Computed values

the BaTiO$_{3}$(010) [Amm2]/CuInSe$_{2}$(110) [I$\bar{4}$2d] interface was studied in r2SCAN+rVV10 with HSE06 band edges, where its valence band step from CuInSe$_{2}$ to BaTiO$_{3}$ equals -2.68 eV and its conduction band step from CuInSe$_{2}$ to BaTiO$_{3}$ equals 0.0955 eV.